Calculated properties

formula	symmetry	system	theory	result
SrSc2In3	P4/mmm	-	DFT-r2SCAN	DOS near EF (about ±0.4 eV) 0.652 states/eV per atom
Ca2Mg3Ag	P6_3/mmc	substitutional Pb on the Ag site, on 1 of 6 sublattice sites	DFT-HSE06	DOS near EF (about ±0.4 eV) 0.491 states/eV per atom
Sr8Rh5	Pm-3m	neutral Sr-site vacancy, 26-atom simulation cell	DFT-r2SCAN	average nearest-neighbor outward relaxation at the defect site 0.226 Å; largest host-atom relaxation distance 0.593 Å
Ca2YAl9	R-3m	neutral antisite Ca on the Al sublattice (site 2 of 3), 48-atom simulation cell	DFT-HSE06	DOS near EF (about ±0.4 eV) 0.350 states/eV per atom